formula; symmetry; method; result
C15H15BrN4; P21/m, no. 11; r2SCAN+rVV10; energy separation ΔE to the next valence band 0.00 eV
RbNaAl2Br8; R-3; r2SCAN+rVV10; "distance to the convex hull 0.0 meV per atom; cohesive energy (E_coh) 3.31 eV atom⁻¹; density 3.52 g/cm3"
ThAu2Ge2; I4/mmm, no. 139; DFT (r2SCAN); "real part of the relative permittivity at 633 nm 3.1; imaginary part of the relative permittivity at 633 nm 23"
Nb2AuAl; P4/mmm, no. 123; DFT (r2SCAN); mean atomic volume 16.9 Å^3/atom
BaCuSb3; Cmcm, no. 63; r2SCAN+rVV10; "n(Sb 5p) per atom summed over filled states 3.7; band center ε_5p − EF of occupied Sb states -3.04 eV"
Ca6Se5S; C2/m, no. 12; r2SCAN+rVV10; "elastic constant C11 104 GPa; elastic constant C12 27.3 GPa; elastic constant C13 34.7 GPa; elastic constant C22 104 GPa; elastic constant C23 34.7 GPa; elastic constant C33 96.2 GPa"
HfTi2Pt4Sb4; I-42m; DFT (r2SCAN); "hole effective mass in the ab plane 0.96 m_e; hole eff. mass (c direction) 1.2 m_e"
Y2Ni3AuSi4; P-4m2, no. 115; DFT (r2SCAN); average imaginary part of the interband relative permittivity (800–2500 nm) 24
YSc2Zr2; P4/mbm, no. 127; DFT (r2SCAN); resistivity–mean free path product along the worst axis 26.2 ×10⁻¹⁶ Ω m²
TlCaSbI6; P312, no. 149; r2SCAN+rVV10; "average Bader charge of Tl 0.62 e; average Bader charge of Ca 1.52 e; average Bader charge of Sb 1.08 e; average Bader charge of I -0.54 e"
C16H14F2N2O2; P-1, no. 2; r2SCAN + spin-orbit coupling; "valence-band spin splitting 0.00 meV; valence-band spin-splitting constant 0.00 eV Å; conduction-electron spin splitting 0.00 meV; linear spin-splitting coefficient of the conduction band 0.00 eV Å"
SrPdO(AsO4); C2/c, no. 15; r2SCAN shifted to the HSE06 gap; "index of refraction along c at a wavelength of 589 nm 1.73; RI (589 nm, ⊥ bc plane) 1.81; refractive index n along [010] at λ = 589 nm 2.01"